SevenNet-l3i5+D3(BJ) (machine-learned potential) predicts that ordered SnS$_{0.75}$Se$_{1.25}$ (Cm, No. 8) (under biaxial strain of +2% in the (100) plane) has a total energy per atom referenced to zero strain of 6.200 meV per atom and an average in-plane stress (tensile positive) of 1.898 GPa.